crystal, system, functional, remark, result
(010)-cut slab of θ-Al₂O₃ (C2/m) with 12 cationic layers and vacuum on both sides, "indices defined for lattice constants 11.8, 2.9, 5.6 Å, nothing adsorbed", r²SCAN+rVV10, not checked against measurements, mean bond length of O bound to 2 cations (at the surface) 1.75 Å; mean Bader charge of O bound to 2 cations (at the surface) -1.62 e; mean bond length of O bound to 3 cations (at the surface) 1.85 Å; mean Bader charge of O bound to 3 cations (at the surface) -1.66 e
"freestanding ZrO₂ membrane with (001) faces and 3 cation layers, derived from the polar oIII polymorph (Pca2_1)", "polar c axis, bare surfaces", r²SCAN+rVV10, not checked against measurements; it may have no barrier to the lower form; only metastable, mean bond length of O bound to 2 cations (at the polarization's negative face) 1.96 Å; mean Bader charge of O bound to 2 cations (at the polarization's negative face) -1.18 e; mean bond length of O bound to 3 cations (at the polarization's negative face) 2.20 Å; mean Bader charge of O bound to 3 cations (at the polarization's negative face) -1.34 e
"freestanding Hf₀.₅Zr₀.₅O₂ membrane with (011) faces and 8 cation layers, derived from the polar oIII polymorph (Pca2_1)", "polarization along c, Hf and Zr on alternating planes, (1×2) surface cell of 75 Å² with 3 OH⁻ bound to the positive side and 3 H⁺ to the negative side", r²SCAN+rVV10, not checked against measurements; it may have no barrier to the lower form; only metastable, mean bond length of O bound to 2 cations (at the polarization's positive face) 2.03 Å; mean Bader charge of O bound to 2 cations (at the polarization's positive face) -1.30 e; mean bond length of O bound to 3 cations (at the polarization's positive face) 2.12 Å; mean Bader charge of O bound to 3 cations (at the polarization's positive face) -1.30 e